| Formula | System | Functional | Remark | Electric quadrupole coupling constant C_Q of the O-17 nucleus [MHz] |
|---|---|---|---|---|
| glassy InGaZnO4 | O atom (bonded to 1 In and 2 Ga; 3.79 Å from the defect) at an O vacancy (charge 0; the missing O was bonded to 3 In and 1 Ga; nearest metals Ga at 1.8 Å, In at 2.0 Å, In at 2.3 Å, In at 2.6 Å and Ga at 3.6 Å) | HSE06 on r2SCAN geometries | such values missed their lab check; a learned potential made the glass; it may ionize in a larger cell | 5.68 |